[an optimally tuned hybrid (PBE-based, with a spin-orbit correction)] In3AsS3 (space group Cm): computed lowest direct band gap minus fundamental band gap from the optimally tuned hybrid = 0.06 eV
[an optimally tuned hybrid (PBE-based, with a spin-orbit correction)] SnHf3O8 (space group P2): computed lowest direct band gap minus fundamental band gap from the optimally tuned hybrid = 0.12 eV
[an optimally tuned hybrid (PBE-based, with a spin-orbit correction)] K2NiF4-type ZrBa2O4: computed lowest direct band gap minus fundamental band gap from the optimally tuned hybrid = 0.16 eV
[an optimally tuned hybrid (PBE-based, with a spin-orbit correction)] CaFe2O4-type Y2SrO4: computed lowest direct band gap minus fundamental band gap from the optimally tuned hybrid = 0.00 eV
[an optimally tuned hybrid (PBE-based, with a spin-orbit correction)] SnAg2SrS4 (space group I222): computed lowest direct band gap minus fundamental band gap from the optimally tuned hybrid = 0.76 eV
[an optimally tuned hybrid (PBE-based, with a spin-orbit correction)] MgHgSe2 (space group I-42d): computed lowest direct band gap minus fundamental band gap from the optimally tuned hybrid = 0.00 eV
[an optimally tuned hybrid (PBE-based, with a spin-orbit correction)] ordered MgTe0.25Se0.75 (space group R3m): computed lowest direct band gap minus fundamental band gap from the optimally tuned hybrid = 0.00 eV
[an optimally tuned hybrid (PBE-based, with a spin-orbit correction)] Ga2SiTe (space group I-42d): computed lowest direct band gap minus fundamental band gap from the optimally tuned hybrid = 0.13 eV
[an optimally tuned hybrid (PBE-based, with a spin-orbit correction)] KTaO8P2 (space group P2_1/c): computed lowest direct band gap minus fundamental band gap from the optimally tuned hybrid = 0.04 eV
[an optimally tuned hybrid (PBE-based, with a spin-orbit correction)] Ti3La4O12 (space group R-3): computed lowest direct band gap minus fundamental band gap from the optimally tuned hybrid = 0.00 eV
[an optimally tuned hybrid (PBE-based, with a spin-orbit correction)] delafossite GaAgO2 (space group R-3m): computed lowest direct band gap minus fundamental band gap from the optimally tuned hybrid = 1.42 eV
[an optimally tuned hybrid (PBE-based, with a spin-orbit correction)] AlYO3 perovskite: computed lowest direct band gap minus fundamental band gap from the optimally tuned hybrid = 0.00 eV